HSE06 run on monoclinic HfO₂, pair made of Ti on the Hf site and a vacancy on the O sublattice, charge +1, spin 1/2, on the O site with 3 Hf at a mean 2.08 Å, about C1 symmetry, nucleus: Hf with 6 O at 2.00 to 2.21 Å, 3.56 Å from the atom with the most spin finished: site spin magnetisation (Voronoi-cell integration) = 0.016 electrons, d-orbital spin population in the atom's PAW sphere = 0.010 electrons
LAK on r2SCAN geometries run on amorphous phase of In-Ga-Zn-O with 1:3:6 cation stoichiometry, O atom (bonded to 2 Ga and 2 Zn; 2.66 Å from the defect) at an O vacancy (charge 0; the missing O was bonded to 2 Ga and 1 Zn; nearest metals Ga at 1.3 Å, Ga at 1.7 Å, Zn at 2.3 Å, Ga at 3.1 Å and Zn at 3.1 Å) (remark: such values missed their lab check; a learned potential made the glass) finished: nuclear quadrupole coupling constant C_Q of ¹⁷O = -1.73 MHz
HSE06 ΔSCF on r2SCAN+rVV10 geometries run on SiO₂(101) (α-cristobalite, single SiOH: 4.9 nm⁻²), C atom (in a molecule with no bond to the surface; bonded to 3 H and C; one of 3 alike) of intact adsorbed (3-aminopropyl)triethoxysilane, areal coverage of 0.61 per square nanometer (remark: not checked against measurements) finished: core-level C 1s binding-energy shift (relative to C bonded to 3 H and C in gaseous APTES) = -0.07 eV
ωB97M-V/SMD//B3LYP-D4 run on Ge–O bond breaking by HCl(aq) in the oxide of SiGe modeled as a Ge(OH)₃-OSi(OH)₃ cluster, 3 additional explicit water molecules, 1 M preassociated etchant, alternative associative pathway, not the lowest path found (remark: this method missed its lab check) finished: Gibbs free energy of activation ΔG‡ at 25 °C for the greatest climb from the reactants or any previously reached minimum = 27.9 kJ mol⁻¹
optB88-vdW//r2SCAN+rVV10 run on pristine Co(0001), tricarbonyl(trimethylenemethane)ruthenium adsorbed on a full inhibitor layer of 3-hexyne (bound by hexyne → C6H9* + ½ H2; 3.4 per nm²), less one molecule per cell,, 1.47 nm² periodic slab model (remark: not checked against measurements; the reference layer relaxed to a lower form) finished: energy change on adsorption of the intact molecule (negative if bound) = -0.71 eV
HSE06 + Boltzmann transport with a constant mean free path run on Ta₂OsB₂ [P4/mnc, No. 128], crystal structure from r2SCAN (remark: the same calculation in r2SCAN missed its lab check; the mean Hall coefficient's sign depends on the scattering that is assumed) finished: initial slope dρ_H/dB of the ordinary Hall resistivity for B ∥ a at 295 K (negative if electron-like) = 4.23 ×10⁻¹⁰ m³/C, initial slope dρ_H/dB of the ordinary Hall resistivity at 295 K for B ∥ c (negative if electron-like) = -6.61 ×10⁻¹⁰ m³/C, ordinary RH at 295 K (low-field limit, directional average, negative if electron-like) = 0.619 ×10⁻¹⁰ m³/C
HSE06 on r2SCAN geometries run on Sn-doped SiGe (F-43m, 8.7×10²⁰ cm⁻³, 3.7% of Ge sites substituted), non-SOC calculation, ordered alloy host at its undoped r2SCAN lattice constants, periodic neutral impurity array (remark: not checked against measurements) finished: L-valley offset from the conduction band edge in the undoped material = 0.430 eV, doping-induced shift of the L valley relative to the conduction band edge = 0.017 eV
r²SCAN run on YCuAl [P-62m], r2SCAN structure finished: ρ₀λ product along a (constant mean free path approximation) = 16.7 ×10⁻¹⁶ Ω m², product of bulk resistivity and electron mean free path for current along c, with constant mean free path = 11.6 ×10⁻¹⁶ Ω m², resistivity-mean free path product ρλ in the constant-λ approximation (from the orientationally averaged conductivity) = 14.6 ×10⁻¹⁶ Ω m²
DD-RSH-CAM run on FeSi-type RuSi, interstitial Mo atom (remark: an unsure finite-size correction; a lower state may be missing; spin-orbit coupling matters here, and is left out; less sure for a partly filled d or f shell; a level near a band edge may be too shallow; a charge may not be stable; this method missed its lab check) finished: transition level ε(+3/+2) measured from the VBM = 0.00 eV, transition level ε(+3/+2) measured down from the CBM = 0.46 eV
HSE06 ΔSCF on r2SCAN+rVV10 geometries run on amorphous Al₂O₃ surface with OH at an areal density of 7.2 nm⁻², O atom (bonded to H and C, and to Al of the surface) of intact adsorbed BuOH, areal coverage of 0.90 per square nanometer (remark: one small patch, and a learned potential made the glass; the surface is metastable, as it has a lower form) finished: BE(O 1s) relative to E_vac of the surface prior to adsorption (single-line experimental calibration) = 539.51 eV, O 1s relative binding energy (substrate line set to zero) = 3.51 eV
r²SCAN run on amorphous phase of In-Ga-Zn-O with 1:2:1 cation stoichiometry, In atom (bonded to 6 O at 2.03 to 2.49 Å), defect-free quenched configuration #3 (remark: such values missed their lab check, which had only other elements; a learned potential made the glass) finished: ¹¹⁵In quadrupolar coupling constant C_Q = -406 MHz, EFG asymmetry parameter η = 0.61
LDA run on polar orthorhombic (Pca21) Hf0.5Zr0.5O2 with Ca on 3.12% of the cation sites and compensating vacancies on 1.56% of the O sites, (111) film at -2% biaxial strain, one quasi-random Zr16Hf15CaO63 cell, single domain, axis 1 the long one and 3 along the polarization as counted from fluorite (remark: not checked against measurements) finished: effective piezoelectric coefficient d33,f of a clamped film along the film normal = -3.43 pm/V
r2SCAN on PBEsol geometries run on TiSi₂ [Cmcm, No. 63], randomly placed interstitial O atoms, defect-to-lattice-site ratio 6.1:100 finished: approximate relative contribution of titanium to the PDOS at EF = 80 %, approximate relative contribution of silicon to the PDOS at EF = 18 %, approximate relative contribution of oxygen to the PDOS at EF = 2 %
HSE06 on r2SCAN geometries run on amorphous phase of In-Ga-Zn-O with 2:2:1 cation stoichiometry, O atom (of a hydroxyl; neighbours Zn at 2.08 Å (which has 4 O), Zn at 2.08 Å (5 O), In at 2.18 Å (5 O); H at 0.988 Å; 0.99 Å from the defect) at interstitial H (charge +1; as a hydroxyl; nearest metals Zn at 2.5 Å, Zn at 2.6 Å, Ga at 2.7 Å, In at 2.7 Å and In at 2.9 Å) (remark: such values missed their lab check; a learned potential made the glass) finished: nuclear quadrupole coupling constant C_Q of ¹⁷O = -5.12 MHz, EFG asymmetry parameter η = 0.79
rev-vdW-DF2//r2SCAN+rVV10 run on clean, stepped (001) surface of silicon (2×1, SB steps, rebonded edge), reaction AsH3(g) → AsH2* + H* (dissociative adsorption) at the two atoms of the upper terrace's last dimer (bare Si and bare Si), 4.73 nm² simulation cell (remark: not checked against measurements; the steps were kept buckled, though a level form with spins is lower in some methods) finished: adsorption energy before reaction (negative if bound) = -0.69 eV, energy change on going from the separated reactants to the product = -2.16 eV
ωB97X-D3(BJ) run on MoOCl₄ + SiH(OSiH₃)₃ → MoH(O)Cl₃ + SiCl(OSiH₃)₃ transition state (gas phase), singlet path; second reactant: a molecular model of a hydride; surface modeled: silica finished: distance between the Si and Cl atoms of the bond being made = 2.55 Å, Mayer bond index for the forming Si-Cl bond = 0.42